crystal & symmetry & functional & energy of formation [eV/atom] \\
\hline
PAs3Te6 & #11 & r²SCAN & 0.07 \\
RbSiTe2 & #140 & PET-OMat-S (machine-learned potential) & -0.39 \\
Sr2ZrSnO6 & P21/c & SevenNet-0 (machine-learned potential) & -2.79 \\
NiCoNb2Si2 & #166 & RPA@r²SCAN & 0.01 \\